First-principles data

We ran r2SCAN+rVV10 on one triplet O2 molecule in non-crystalline As2Se3 (remark: not checked against measurements; a learned potential made the glass; the search can miss sites where the gas takes an electron or reacts) and found that its E_sol (most stable site, vs. free gas, < 0 if bound, median of 5 cells) is -0.18 eV and its median solution energy over 5 cells with zero-point correction (most favourable site in each, relative to the free gas, negative if bound) is -0.16 eV.

When one He atom in non-crystalline Na2Si2O5 is calculated with r2SCAN on r2SCAN+rVV10 geometries (remark: not checked against measurements; a learned potential made the glass), the E_sol (most stable site, vs. free gas, < 0 if bound, median of 5 cells) is 0.02 eV.